Computed values

DFT-HSE06 predicts that BiNbO4 [Pnna] has a complexity factor of the electrons in HSE06 of 1.6, an electron mass in HSE06, in the lightest direction of 0.99 mₑ, an electron mass in HSE06, in the heaviest direction of 3.11 mₑ, a least vertical distance from the electrons' band to the next, near its edge, in HSE06 of 0.07 eV, an assured complexity factor of the electrons in HSE06 of 1.3 and an assured density-of-states mass of the electrons in HSE06 of 2.04 mₑ. DFT-HSE06 predicts that Y₂HfO₅ [#63] has a complexity factor of the electrons in HSE06 of 1, an electron mass in HSE06, in the lightest direction of 0.51 mₑ, an electron mass in HSE06, in the heaviest direction of 0.56 mₑ, a least vertical distance from the electrons' band to the next, near its edge, in HSE06 of 1.15 eV, an assured complexity factor of the electrons in HSE06 of 1 and an assured density-of-states mass of the electrons in HSE06 of 0.51 mₑ. DFT-HSE06 gives BaMgO₂ [#152] a complexity factor of the electrons in HSE06 of 1, an electron mass in HSE06, in the lightest direction of 0.43 mₑ, an electron mass in HSE06, in the heaviest direction of 0.47 mₑ, a least vertical distance from the electrons' band to the next, near its edge, in HSE06 of 0.98 eV, an assured complexity factor of the electrons in HSE06 of 1 and an assured density-of-states mass of the electrons in HSE06 of 0.44 mₑ. DFT-HSE06 predicts that Y₃InO₆ [#148] has a complexity factor of the electrons in HSE06 of 1, an electron mass in HSE06, in the lightest direction of 0.45 mₑ, an electron mass in HSE06, in the heaviest direction of 0.51 mₑ, a least vertical distance from the electrons' band to the next, near its edge, in HSE06 of 1.29 eV, an assured complexity factor of the electrons in HSE06 of 1 and an assured density-of-states mass of the electrons in HSE06 of 0.46 mₑ.